| Compound | Symmetry | Case | Method | Remark | Result |
|---|---|---|---|---|---|
| V_O filled by one H in amorphous In-Ga-O, In:Ga = 1:5 | - | E<sub>F</sub> = E<sub>C</sub>, with ½O<sub>2</sub> and ½H<sub>2</sub> as reference states | HSE | a learned potential made the glass; not checked against measurements; some of its traps are shallow in r2SCAN, and may ionise in a larger cell | SD of E<sub>form</sub> over sites (charge state -1) 0.38 eV |
| single Ir adatom at a B-type step on Ir(111) with 50% Ni in the edge row, at every other site | - | - | RPBE | the same calculation in r2SCAN+rVV10 missed its lab check on barriers; the adatom is metastable, as it's lower once it enters or rearranges the surface; the added element's arrangement is assumed | upper-terrace diffusion barrier (hopping) 0.367 eV; hopping activation energy along the base of the step 0.861 eV; E<sub>a</sub> for step descent by hopping (initial state at the upper step edge) 0.907 eV; step-edge (Ehrlich–Schwoebel) barrier for interlayer hopping, descent saddle minus terrace saddle 0.235 eV; descent saddle-point energy for the exchange mechanism, relative to the upper-edge adsorption site 0.449 eV; Schwoebel barrier for exchange at the step edge (descent saddle less terrace saddle) -0.223 eV |
| BeCu | Pm-3m | glide by [001] on the (110) slip plane | r²SCAN | not checked against measurements | unstable stacking energy, atoms relaxed only perpendicular to the fault plane 1232 mJ/m²; position of the unstable stacking fault as a fraction of the slip vector (normal relaxation only) 0.5; theoretical shear strength from the maximum slope of the γ-surface slip path, with relaxation only perpendicular to the slip plane 17.40 GPa |
| AlAs | F-43m | negative Frank partial dislocation, (111) stacking fault bounded by 1/3⟨111⟩ partials running along ⟨110⟩, minimum-energy core found, arrayed dipoles with a core-to-core spacing of 17 Å | r²SCAN | not checked against measurements; a split core, whose energy depends on the cell | E<sub>c</sub> at r<sub>0</sub> = b, Al/As core average 0.869 eV/Å; average line energy of the Al- and As-terminated dislocation cores, sum of core, elastic strain and fault terms 1.066 eV/Å |
| gas-phase ligand exchange Pt(acac)2 + Al(CH3)3 → Pt(acac)(CH3) + Al(acac)(CH3)2 | - | acac: acetylacetonate | ωB97X-D3(BJ) | - | newly formed Pt–C bond distance in product 1 2.01 Å; Mayer bond order of the first product's new platinum–carbon bond 1.01; first product's Hirshfeld charge on platinum 0.35 e; length of the new aluminum–oxygen bond in the second reaction product 1.85 Å; Mayer bond index for the Al-O bond formed in the second product 1.34; q(Al) (Hirshfeld, second product) 0.50 e |
| reduced-density amorphous InGaZnO<sub>4</sub> (ρ = 5.53 g cm⁻³) | - | In atom (neighbours O at 2.01, 2.14 and 2.23 Å; nearest metal Zn at 2.61 Å; 2.96 Å from the defect) with the most spin in its sphere at an O vacancy holding one H (charge 0; as H on metal; the missing O was bonded to 3 In and 1 Ga; nearest metals Ga at 1.9 Å, In at 2.6 Å, In at 2.6 Å, In at 3.2 Å and Ga at 3.2 Å) | LAK on r2SCAN geometries | not checked against measurements; a learned potential made the glass; the isotropic part lacks core polarization; this form is never the stable one in HSE06 | isotropic hyperfine interaction with the indium-115 nucleus 4634 MHz; principal hyperfine parameter A<sub>ii</sub> of ¹¹⁵In (smallest in magnitude) 4526 MHz; ¹¹⁵In hyperfine coupling tensor principal component (intermediate in magnitude) 4533 MHz; principal value of A(¹¹⁵In) with the largest magnitude 4843 MHz |
| GaP | - | P on the Ga site, most favourable atomic arrangement for each defect charge | r²SCAN | not checked against measurements | relaxation volume for q = +2, E<sub>F</sub> at the VBM -1.2 Å^3; Ω<sub>rel</sub> for q = +2 with E<sub>F</sub> at the conduction-band minimum -7.3 Å^3; dΔE_f/dε for (001) in-plane biaxial strain (positive in tension), q = +2, ε<sub>F</sub> = 0 at the VBM 7 meV/%; strain coefficient of the formation energy for uniaxial stress along [110], tension positive, charge state q = +2, E<sub>F</sub> = VBM 4 meV/% |
| gaseous GaS⁺ | - | triplet, cation of: gallium monosulfide | ωB97X-D3(BJ) | - | distance between the gallium and sulfur atoms 2.846 Å |